HSE06 hybrid DFT run on vanadium digermanide (100) surface (I4/mmm, tetragonal), 4.9 Å slab finished: theoretical energy band gap = 0.00 eV
PBEsol+D3(BJ) run on BeZnTe₂ (010) surface (Cm, monoclinic), 4.1 Å slab finished: theoretical energy band gap = 2.83 eV
HSE06 hybrid DFT run on Y₃IrNi₂Al₃ (101̄0) surface (P6̄2m, hexagonal), 18.1 Å slab finished: theoretical energy band gap = 0.00 eV
DFT (PBEsol) run on CaScSe2 (P4/nmm) finished: theoretical energy band gap = 0.00 eV
r2SCAN meta-GGA run on NbW (010) surface (Cmmm, orthorhombic), 4.5 Å slab finished: theoretical energy band gap = 0.00 eV
r2SCAN+SOC run on WPd₅Cu₄ (110) surface (P4/mmm, tetragonal), 5.9 Å slab finished: theoretical energy band gap = 0.00 eV
PBEsol+SOC run on NiAu, (001) slab, ~14 Å thick finished: theoretical energy band gap = 0.00 eV
DD-r2SCANH run on CsRbNiCl₅ (Imm2, orthorhombic) finished: theoretical energy band gap = 2.30 eV
DFT (PBEsol) run on Ta3NbMo2 (P4/mmm), (110) surface, 9.1 Å film finished: theoretical energy band gap = 0.00 eV
HSEsol run on NaGdSe2 (R-3m) finished: theoretical energy band gap = 2.25 eV
WC run on AuIn₈ (I4/mmm, tetragonal) finished: theoretical energy band gap = 0.00 eV
HSE06+D3(BJ) run on HfTiSnS₆ (Cm, monoclinic), 2D slab, 2-layer stack finished: theoretical energy band gap = 1.50 eV
HISS run on Nb₂TaW₆ (C2/m, monoclinic) finished: theoretical energy band gap = 0.00 eV
HSE06 hybrid DFT run on HfZrTi₂Fe₄Ir₄Ga₄ (I4̄2m, tetragonal) finished: theoretical energy band gap = 1.28 eV
r2SCANh run on Rb₂MgCrH₆ (P3̄m1, trigonal) finished: theoretical energy band gap = 1.58 eV
DFT (PBEsol) run on HfNb₂VC₄ (100) surface (I4/mmm, tetragonal), 8.9 Å slab finished: theoretical energy band gap = 0.00 eV